DFT results

compound & symmetry & case & method & remark & result \\
\hline
gas-phase reaction ReO3Me + HF → ReO3F + CH4 & - & - & r2SCAN-D4//PBE0-D3(BJ) & not checked against measurements & reaction enthalpy at 298 K -76.3 kJ/mol \\
gaseous SiHF3 & - & name: trifluorosilane & ωB97M-V//ωB97X-D3(BJ) & the ion is at best metastable & Si 3p share of the extra electron's orbital in the relaxed anion 45 %; Si 3s share of the extra electron's orbital in the relaxed anion 24 %; F 2p share of the extra electron's orbital in the relaxed anion 19 %; share of the extra electron's orbital in the relaxed anion that lies outside the free atoms' occupied shells 8 %; root-mean-square radius of the extra electron's orbital in the relaxed anion 1.8 Å \\
InGaZnO$_4$ (amorphous, quench rate = 270 K/ps) & - & Ga atom (with a share of the trapped electrons; neighbours O at 1.85, 1.98, 2.02 and 2.20 Å; nearest metal In at 2.74 Å; 1.72 Å from the defect) at an O vacancy (charge 0; the missing O was bonded to 1 In, 2 Ga and 1 Zn; nearest metals In at 1.2 Å, Ga at 1.7 Å, Ga at 2.3 Å, Zn at 2.6 Å and In at 3.6 Å) & HSE06 ΔSCF on r2SCAN geometries & not checked against measurements; a learned potential made the glass & core-level Ga 2p binding-energy shift (relative to its element's mean in the defect-free film) -0.37 eV \\
fluorinated wurtzite ZnO(10-10), with 11.9 F per nm² & - & reacted MoO2Cl2 (split into ClMoO2 (on F, O and Zn) and Cl (on Zn)), coverage = 0.75/nm2 & r2SCAN on r2SCAN+rVV10 geometries & the surface is metastable, as it has a lower form; other products may be lower & shift of the vacuum level by the adsorbate (relative to the adsorbate-free surface) -0.28 eV \\
aqueous cleavage of the Si-H bond of Si(OSiH3)3-H (a cluster model of silicon's native oxide) by F⁻ with NH4⁺ & - & 3 additional explicit water molecules, 1 M preassociated etchant, associative pathway & r2SCAN-D4/SMD//B3LYP-D4 & this method missed its lab check; the change with temperature is unreliable; B3LYP-D4 and ωB97M-V disagree, so the saddle may be misplaced & log10 of the Eyring rate per bond in s⁻¹ (80 °C, 1 mol/L of preassociated etchant) 1.9 \\
4H-SiC & P6$_3$mc & Si vacancy next to P on the C site, hk pair with h on the Si sublattice and k on the C sublattice, net magnetic moment 1 μB when the charge is 0 and 0 μB when it is -1 & HISS & the same atoms are lower as another defect; the spin is unsure; it has rearranged away from the named sites; one charge would lose its carrier to a band; one vibration describes it poorly; such values missed their lab check & Huang Rhys factor (charge 0, from the geometry of charge -1) 50; effective phonon energy (charge 0, along the 0/-1 configuration coordinate) 42 meV; effective phonon energy (charge -1, along the 0/-1 configuration coordinate) 39 meV \\
the reaction CpH* → (Cp)* + H* on Hf/N-terminated HfN(100) & - & - & rev-vdW-DF2 & this method missed its lab check; the program warned about an electronic state & activation barrier from the adsorbed reactant 0.80 eV; energy of the transition state relative to the gas-phase reactant -0.92 eV \\
gas-phase reaction Ti(NMe2)3(iPr-amd) → Ti(NMe2)3 + iPr-amd & - & iPr-amd: N,N'-diisopropylacetamidinato & a collision-limit estimate on ωB97M-V//PBE0-D3(BJ) & not checked against measurements & log10 of an upper bound on the high-pressure rate constant in s⁻¹ (200 °C) -19.1; log10 of an upper bound on the high-pressure rate constant in s⁻¹ (300 °C) -12.1; log10 of an upper bound on the high-pressure rate constant in s⁻¹ (400 °C) -7.1 \\
Pt on Se's site in free-standing monolayer 2H-MoSe2 & - & - & rev-vdW-DF2 & not checked against measurements & formation energy when neutral (from fcc Pt and solid Se) 2.72 eV \\
amorphous multicomponent oxide with In, Ga and Zn cations in a mole ratio of 1:1:4 & - & Zn atom (bonded to 4 O; 3.78 Å from the defect) at an O vacancy holding one H (charge -1; as H on metal; the missing O was bonded to 1 Ga and 2 Zn; nearest metals Zn at 1.6 Å, Zn at 1.7 Å, Zn at 2.1 Å, Zn at 2.2 Å and Zn at 3.3 Å) & HSE06 on r2SCAN geometries & such values missed their lab check; a learned potential made the glass; it may ionize in a larger cell; metals trap two of the electrons, and in HSE06 such forms are almost never as stable as charge +1; includes a lasting rearrangement of the glass & quadrupole coupling C_Q of ⁶⁷Zn -22.6 MHz \\
amorphous gallium-zinc oxide (1:1 Ga:Zn) & - & O atom (neighbours Zn at 1.89 Å (which has 3 O), Zn at 1.95 Å (4 O), Zn at 1.96 Å (4 O), Zn at 2.06 Å (4 O); 2.47 Å from the defect) at interstitial H (charge 0; as H on metal; nearest metals Zn at 1.8 Å, Zn at 1.9 Å, Zn at 2.2 Å, Zn at 2.6 Å and Zn at 2.8 Å) & HSE06 on r2SCAN geometries & a learned potential made the glass; the structure isn't a minimum in HSE06; this form is never the stable one in HSE06 & isotropic ¹⁷O hyperfine coupling -20.5 MHz; principal ¹⁷O hyperfine value (smallest in size) 2.9 MHz; principal ¹⁷O hyperfine value (middle in size) 3.3 MHz; principal ¹⁷O hyperfine value (largest in size) -67.6 MHz \\
a-Si$_3$N$_4$ surface bearing 4.3 NH$_2$ groups and 4.3 NH groups per nm² & - & reaction [C2H2N3]* + Ru(tmm)(CO)3 → [C2H2N3]Ru(tmm)(CO)2* + CO (Ru(tmm)(CO)3 = tricarbonyl(trimethylenemethane)ruthenium) at a full inhibitor layer of 1,2,4-triazole (bound by triazole + NH2* → C2H2N3* + NH3; 3.4 per nm²), less one molecule per cell,, surface cell area 1.16 nm², p = 10 Pa & transition-state theory on ωB97M-V//r2SCAN+rVV10 & not checked against measurements; from a constrained structure, not a true saddle; its edge-sharing tetrahedra may be unusually reactive; one patch of a glass that a learned potential made; the slab has a lower form; with estimated vibrations & Arrhenius activation energy of the reaction from the adsorbed state (250 °C) 1.05 eV; log10 of the rate constant of the reaction from the adsorbed state in s⁻¹ (250 °C) 3.4; log10 of the reverse rate constant in s⁻¹ (250 °C) 9.4; log10 of the reaction probability per collision (250 °C) -7.0 \\
hexagonal GaN & - & F interstitial next to P on the N site, charge 0, spin 1/2, about Cs symmetry, nucleus: Ga with 3 N at 1.92 to 1.95 Å, 1 F at 2.11 Å and 1 P at 2.35 Å, 2.35 Å from the atom with the most spin & r2SCAN on HSE06 geometries & this charge is never the stable one & quadrupole coupling eQVzz/h of ⁶⁹Ga 36.0 MHz; net spin on the atom (in its Voronoi cell) 0.045 electrons \\
polar Pca2₁ phase of ZrO$_2$ with 3.12 cat.% In and 3.12 cat.% Nb & - & zero stress, one Zr$_{30}$InNbO$_{64}$ special quasirandom structure (SQS) & r2SCAN+rVV10 & not checked against measurements & mean optical permittivity 5.09 \\
monoclinic P21/c ZrO$_2$ with 6.25% cation-site Nd doping and 1.56% of O sites vacant for charge compensation & - & zero stress, one Zr$_{30}$Nd$_2$O$_{63}$ special quasirandom structure (SQS) & HSE06 on r2SCAN+rVV10 geometries & not checked against measurements & energy relative to the polar Pca21 phase -39.4 meV per formula unit \\
h-BN on monolayer WSe2 & - & N atom (bonded to 3 B at 1.44 Å; 5.1 Å into the h-BN from the interface) in a stack & PBEsol ΔSCF on HSE06+D3(BJ) geometries & atoms' shifts narrowly missed their lab check; one small model of the interface & core-level N 1s binding-energy shift (relative to the mean line inside the h-BN) 0.00 eV; initial-state part of the N 1s shift (relative to the mean line inside the h-BN) 0.00 eV; final-state (screening) part of the N 1s shift (relative to the mean line inside the h-BN) 0.00 eV \\
dissociative electron ionisation of an isolated C$_2$H$_5$Cl molecule into CH$_3$CHCl⁺, atomic hydrogen and 2 outgoing electrons & - & parent molecule: chloroethane & CCSD(T)//ωB97X-D3(BJ) & - & thermochemical threshold energy at 0 K 11.98 eV \\
monoclinic ZrO$_2$ & - & Zr vacancy, M$_{tot}$ = 0 μ_B at q = -2, M$_{tot}$ = 1 μ_B at q = -3, metastable state at q = -2 & DD-r2SCAN & one charge is never the lowest (negative U); a lower electronic state was found; one vibration describes it poorly; the carrier changes its orbital on the way; such barriers missed their lab check, and real ones can be far lower & Marcus capture barrier (electron capture at charge -2) 0.03 eV \\
CO⁺ + Fe(CO)$_2$(PH$_3$) + 2e⁻ fragmentation channel of gas-phase Fe(CO)$_3$(PH$_3$) under electron impact & - & - & PBE0-D3(BJ)//ωB97X-D3(BJ) & not checked against measurements; the double hybrid and the other functionals disagree; a ground state's spin is unsure & thermochemical threshold energy at 0 K 15.54 eV \\
clean Pt(111) surface & - & reaction MoO2Cl2 → MoO2Cl* + Cl* at a full inhibitor layer of bis(dimethylamino)dimethylsilane (bound by SiMe2(NMe2)2 → SiC6H17N2* + ½ H2; 1.2 per nm²), surface cell area 1.67 nm², p = 10 Pa & transition-state theory on r2SCAN+rVV10 & not checked against measurements; from a constrained structure, not a true saddle; the product can fall back, so it assumes a further step that takes 1 s; with estimated vibrations & log10 of the net rate per site in s⁻¹, ignoring competing reactions (250 °C) 4.2; log10 of the net rate per site in s⁻¹, ignoring competing reactions (400 °C) 4.0; log10 of the net rate per site in s⁻¹, ignoring competing reactions (550 °C) 1.5 \\
Zn-substituted wurtzite Al$_{0.67}$Sc$_{0.33}$N, 18.8% on cation sites, with 6.25% of N sites vacant to compensate & - & zero stress, single Al$_{23}$Sc$_{16}$Zn$_9$N$_{45}$ SQS, lowest-energy unconstrained switching path found, 48 f.u. reversed & HSE06 on r2SCAN+rVV10 geometries & - & calculated band gap (at the transition state) 1.74 eV \\
wurtzite-structure AlN with 16.7% of its cation sites occupied by In & - & film orientation (0001), -2% biaxial strain, Al$_{40}$In$_8$N$_{48}$ simulation cell, one quasi-random structure & DFT-LDA & not checked against measurements & longitudinal sound speed along c at open circuit 9.85 km/s \\
polar orthorhombic (Pca21) Hf$_{0.5}$Zr$_{0.5}$O$_2$ with Ti on 6.25% of the cation sites & - & (111) film, +3% biaxial strain, Hf$_{15}$Zr$_{15}$Ti$_2$O$_{64}$ SQS cell, single domain, axis 1 = long axis, axis 3 ∥ P (fluorite reference) & DFT-LDA & not checked against measurements; linear only in small strains; functionals disagree widely & piezoelectric constant d33,f of a clamped film (along its normal) 2.67 pm/V \\
H⁻ formation from gaseous CHF$_2$CF$_2$CH$_2$F by electron-induced ion-pair dissociation, leaving CHF$_2$CF$_2$CHF⁺ & - & parent molecule: 1,1,2,2,3-pentafluoropropane & B2GP-PLYP-D3(BJ)//ωB97X-D3(BJ) & not checked against measurements & thermochemical threshold energy at 0 K 12.96 eV \\